amorphous InGaZnO<sub>4</sub> quenched at 3 K/ps, O atom (bonded to 2 In and 2 Zn; 2.32 Å from the defect) at an O vacancy (charge +2; the missing O was bonded to 2 In, 1 Ga and 1 Zn; nearest metals Zn at 2.0 Å, In at 2.4 Å, Ga at 2.6 Å, In at 2.8 Å and Zn at 3.2 Å) by r2SCAN (remark: not checked against measurements; a learned potential made the glass; without the cell's charged background, about 0.2 eV higher per unit of positive charge; with the core hole its sign may differ) => O 1s binding energy shift in the initial-state approximation, relative to the O mean in the pristine film 0.21 eV, initial-state chemical shift of the O 1s XPS binding energy from the same atom's defect-free value 0.47 eV